Computed values

Cr2Ni3Pt3 intermetallic (Fmmm) by rev-vdW-DF2 (remark: doubtful: it includes the strain energy of another functional's geometry) → mixing energy relative to CrPt3 and CrNi3 in the Pm-3m structure -26.8 meV atom⁻¹